DFT results

In experiments on PdTe2 (CdI2 type, P-3m1), the density is 8.29 g/cm³ (polycrystal). rev-vdW-DF2 gives palladium ditelluride (No. 205) an a-axis lattice constant of 6.652 angstrom, a theoretical density of 8.160 g/cm^3, an average distance from each atom to its closest neighbor of 2.749 angstrom and a minimum distance from Pd to any other atom of 2.749 angstrom. PBE gives InGaN2 (R3m) (-3.6% biaxial strain in the (0001) plane) an a-axis lattice constant of 3.272 angstrom, a cell parameter along the c axis of 17.05 angstrom, a theoretical density of 6.698 g/cm^3, an average distance from each atom to its closest neighbor of 1.990 angstrom, a shortest Ga–neighbor distance in the first coordination shell of 1.930 angstrom and a longest Ga bond length in the first coordination shell of 1.998 angstrom.